First-principles data

anatase TiO<sub>2</sub>(001) hydroxylated to 4.7 terminal OH groups/nm², surface Ti atom (bonded to 6 O; 1.5 Å below the adsorbate-free surface's top heavy atom) beside intact adsorbed SiCl4, coverage = 0.78/nm2 by PBEsol ΔSCF on r²SCAN+rVV10 geometries (remark: its lab check passed, but had no case like this; the real surface's full reconstruction is left out; less sure, as electrons probably drifted into a level that the hole pulls down; less sure for a transition metal in a compound) -> titanium 2p3/2 core-electron binding energy shift (ΔCEBE) from the same level in the substrate -0.14 eV
clean TiN(100), surface Ti atom (bonded to 5 N, and to N of the adsorbate; 0.3 Å above the adsorbate-free surface's top heavy atom) beside the adsorbed product of the step SiH3* → SiH2* + H* (earlier: SiH3(NiPr2) dissociates at its bond to NiPr2), coverage = 0.86/nm2 by r²SCAN ΔSCF on r²SCAN+rVV10 geometries (remark: its lab check passed, but had no case like this; the product may have lower forms) -> titanium 2p3/2 core-electron binding energy shift (ΔCEBE) from the same level in the substrate 0.59 eV, initial-state component of the Ti 2p3/2 binding energy shift with respect to the substrate line 0.53 eV, final-state term of ΔE<sub>B</sub>(Ti 2p3/2) relative to the substrate peak 0.06 eV
TiSi<sub>2</sub>(001) (Strukturbericht C54, clean surface), surface Ti atom (bonded to 7 Si, and to S of the adsorbate; 0.1 Å below the adsorbate-free surface's top heavy atom) beside adsorbed atomic S, coverage = 0.64/nm2 by r²SCAN ΔSCF on r²SCAN+rVV10 geometries (remark: its lab check passed, but had no case like this; the thin slab distorts; the surface is metastable, as it has a lower form) -> titanium 2p3/2 core-electron binding energy shift (ΔCEBE) from the same level in the substrate 0.49 eV, initial-state component of the Ti 2p3/2 binding energy shift with respect to the substrate line 0.91 eV, final-state term of ΔE<sub>B</sub>(Ti 2p3/2) relative to the substrate peak -0.42 eV
β-Si3N4(0001) with 6.0 NH2 and 6.0 NH per nm², Ti atom (in a molecule with no bond to the surface; bonded to 4 N) of intact adsorbed Ti(NMe2)4, coverage 0.67 per nm² by HSE06 ΔSCF on r²SCAN+rVV10 geometries (remark: not checked against measurements; less sure for a transition metal in a compound) -> core-level Ti 2p3/2 binding-energy shift (relative to Ti bonded to 4 N in gaseous Ti(NMe2)4) -0.57 eV